Computed values

- Ca₂AgO₆I in R3, under uniaxial strain of +1.5% in the [11̄00] direction: r2SCAN (remark: doubtful: this method may have relaxed the cell to another structure than the given one) volume per atom 14.0 Å³ per atom
- WRuCu2 in I-4m2: PBEsol theoretical Eg 0.00 eV